Simulation summary

orthorhombic ZnSnAsP in I2_12_12_1, no. 24, aluminum replacing tin (Al_Sn), in the growth limit that most favours this defect; r2SCAN with HSE06 band edges; formation energy (E_F = E_g/2): 0.17 eV